Calculated properties

orthorhombic BiMn₂O₂(AsO₄) in Pnma, orthorhombic was studied in DFT-HSE06, where its optical permittivity ε_opt equals 3.76, its optical index n equals 1.94, its optical birefringence equals 0.121, its below-gap reflectance equals 0.102 and its electronic polarizability equals 16.0 Å³ per formula unit. Within DFT-r2SCAN, tetragonal Sr₄CaO₅ in I4/m, tetragonal is found to have an optical permittivity ε_opt of 3.52, an ionic dielectric constant of 15.8, an optical index n of 1.88, an optical birefringence of 0.001, a below-gap reflectance of 0.093 and an electronic polarizability of 18.0 Å³ per formula unit. Within r2SCAN+U and HSE06, tetragonal CaNiCoF₆ in P4₂nm, tetragonal is found to have an optical permittivity ε_opt of 2.25, an ionic dielectric constant of 3.79, an optical index n of 1.50, an optical birefringence of 0.030, a below-gap reflectance of 0.040 and an electronic polarizability of 8.07 Å³ per formula unit. rhombohedral PbMgF₆ in R3̄, rhombohedral was studied in DFT-HSE06, where its optical permittivity ε_opt equals 2.21, its optical index n equals 1.49, its optical birefringence equals 0.006, its below-gap reflectance equals 0.038 and its electronic polarizability equals 7.53 Å³ per formula unit. orthorhombic ruthenium sesquisilicide was studied in DFT-r2SCAN, where its optical permittivity ε_opt equals 18.7, its ionic dielectric constant equals 43.1, its optical index n equals 4.32, its optical birefringence equals 0.225, its below-gap reflectance equals 0.390 and its electronic polarizability equals 14.0 Å³ per formula unit. monoclinic CaBi₂RuO₆ in C2, monoclinic was studied in r2SCAN and HSE06, where its optical permittivity ε_opt equals 5.78, its ionic dielectric constant equals 44.6, its optical index n equals 2.40, its optical birefringence equals 0.141, its below-gap reflectance equals 0.170 and its electronic polarizability equals 20.5 Å³ per formula unit. Within DFT-HSE06, monoclinic CdSiAsP in Cc, monoclinic is found to have an optical permittivity ε_opt of 9.76, an optical index n of 3.12, an optical birefringence of 0.049, a below-gap reflectance of 0.265 and an electronic polarizability of 16.0 Å³ per formula unit. monoclinic TlV₅S₈ in Cm, monoclinic was studied in DFT-HSE06, where its optical permittivity ε_opt equals 10.5, its optical index n equals 3.24, its optical birefringence equals 0.468, its below-gap reflectance equals 0.280 and its electronic polarizability equals 46.6 Å³ per formula unit. Within r2SCAN and r2SCAN+rVV10, Rb3TaS4 in Pnma is found to have an optical permittivity ε_opt of 3.44, an ionic dielectric constant of 3.67, an optical index n of 1.86, an optical birefringence of 0.023, a below-gap reflectance of 0.090 and an electronic polarizability of 27.0 Å³ per formula unit. trigonal TlSbO₃ in P3̄1c, trigonal was studied in DFT-HSE06, where its optical permittivity ε_opt equals 4.07, its optical index n equals 2.02, its optical birefringence equals 0.060, its below-gap reflectance equals 0.114 and its electronic polarizability equals 10.4 Å³ per formula unit. Within r2SCAN and r2SCAN+rVV10, V2O5 in P21/c is found to have an optical permittivity ε_opt of 5.44, an ionic dielectric constant of 11.8, an optical index n of 2.33, an optical birefringence of 0.205, a below-gap reflectance of 0.160 and an electronic polarizability of 12.2 Å³ per formula unit. In experiments on V2O5 (Pmmn), the electronic permittivity is 4 and the refractive index is 2.42. Within DFT-HSE06, K2SmP2S7 in C2 is found to have an optical permittivity ε_opt of 3.97, an optical index n of 1.99, an optical birefringence of 0.270, a below-gap reflectance of 0.110 and an electronic polarizability of 37.1 Å³ per formula unit.